- pyrite-type palladium diselenide(010), 9.4 Å film: DFT-PBEsol average DOS within approximately ±0.2 eV of the Fermi level 0.414 states/eV per atom
- HfTiN2 (space group P4/mmm): DFT-PBE average DOS within approximately ±0.2 eV of the Fermi level 0.405 states/eV per atom, Fermi velocity averaged over the Fermi surface 7.400 10⁵ m/s
- CaZn2AsSb (space group P3m1): DFT-PBEsol average DOS within approximately ±0.2 eV of the Fermi level 0.037 states/eV per atom, isotropic shear modulus μ (Hill approximation) 31.41 GPa, VRH-averaged elastic modulus E 79.77 GPa, elastic tensor component C11 110.5 GPa, elastic tensor component C12 37.11 GPa, elastic tensor component C13 33.40 GPa
- orthorhombic dimolybdenum carbide(010), 12.0 Å film: DFT-PBE average DOS within approximately ±0.2 eV of the Fermi level 0.617 states/eV per atom